formula	symmetry	method	result
LaRuGa3	Pm-3m	r2SCAN meta-GGA	ε2 at 3 eV excluding the intraband (Drude) term 17; ε2 at 5 eV excluding the intraband (Drude) term 9.0
Mg3TaPd12	P4/mmm	r2SCAN meta-GGA	ε2 at 3 eV excluding the intraband (Drude) term 15; ε2 at 5 eV excluding the intraband (Drude) term 5.4
Nb3V3Ir2	R32	r2SCAN meta-GGA	ε2 at 3 eV excluding the intraband (Drude) term 17; ε2 at 5 eV excluding the intraband (Drude) term 14
Ti2Pd2In	P42/mnm	r2SCAN meta-GGA	ε2 at 3 eV excluding the intraband (Drude) term 12; ε2 at 5 eV excluding the intraband (Drude) term 11
MoMnFe4	F-43m	r2SCAN meta-GGA	ε2 at 3 eV excluding the intraband (Drude) term 20; ε2 at 5 eV excluding the intraband (Drude) term 9.2
LaYAgAl	F-43m	r2SCAN meta-GGA	ε2 at 3 eV excluding the intraband (Drude) term 12; ε2 at 5 eV excluding the intraband (Drude) term 7.8
Sc3NiIr2	Cmmm	r2SCAN meta-GGA	ε2 at 0.5 eV excluding the intraband (Drude) term 97; ε2 at 0.75 eV excluding the intraband (Drude) term 46; ε2 at 1 eV excluding the intraband (Drude) term 32; ε2 at 1.25 eV excluding the intraband (Drude) term 25; ε2 at 1.5 eV excluding the intraband (Drude) term 18; ε2 at 2 eV excluding the intraband (Drude) term 9.8
Mo12Ga2AlSi	Pmmm	r2SCAN meta-GGA	ε2 at 0.5 eV excluding the intraband (Drude) term 59; ε2 at 0.75 eV excluding the intraband (Drude) term 57; ε2 at 1 eV excluding the intraband (Drude) term 46; ε2 at 1.25 eV excluding the intraband (Drude) term 43; ε2 at 1.5 eV excluding the intraband (Drude) term 39; ε2 at 2 eV excluding the intraband (Drude) term 31